Ti₃CuN₂ in No. 194, in the Ti₃ZnN₂ lattice by r2SCAN -> density of states within about 0.4 eV of the Fermi level 0.607 states/eV per atom
hafnium zirconate (HfZrO₄) in No. 115, strained +1.5% in shear between [001] and [110] by HSE06 -> theoretical band gap 5.97 eV
SrLiIn₄Pd₂ in No. 71 by PET-OMat-S (machine-learned potential) -> shear modulus (Hill average) 15.96 GPa, Young's modulus (Hill average) 43.51 GPa, Poisson's ratio (Hill average) 0.363, longitudinal speed of sound in a polycrystal 3.274 km/s, transverse speed of sound in a polycrystal 1.517 km/s, elastic Debye temperature 179.0 K
Ta3ZrN4 in P-6m2 by PBEsol -> energy of formation -1.37 eV per atom
CsTaF6 in Fm-3m by PBEsol (remark: doubtful) -> mean electron mass 7.20 electron masses
LuAgOSe in No. 129 by rMS-RPBEl (remark: doubtful: it includes the strain energy of another functional's geometry) -> energy of formation -1.76 eV per atom
In3PSb2 in P3m1 by HSE06 -> lowest optical phonon at the zone centre (negative if imaginary) 33.75 cm⁻¹
NaLa₂FeO₆ in No. 148 by r2SCANh -> volume 12.2 Å³ per atom
TiCu₃ in No. 225 by HSE06 (remark: without LO-TO splitting) -> top optical phonon 267 cm⁻¹
Rb₂LiAlF₆ in No. 164, (112̄0) biaxial strain, ε_∥ = -3%, ε_⊥ = 0 by PBEsol -> energy relative to the unstrained cell 6.493 meV/atom, mean in-plane stress, positive in tension -2.587 GPa
Mg₃Sc₄Rh in No. 123 by PBEsol -> density of states within about 0.2 eV of the Fermi level 0.991 states/eV per atom, shear modulus (Hill average) 22.00 GPa, Young's modulus (Hill average) 58.46 GPa, elastic constant C11 86.87 GPa, elastic constant C12 53.24 GPa, elastic constant C13 54.27 GPa
ZrNb3C2N2 in P3m1 by SevenNet-0 (machine-learned potential) -> volume 11.9 Å³ per atom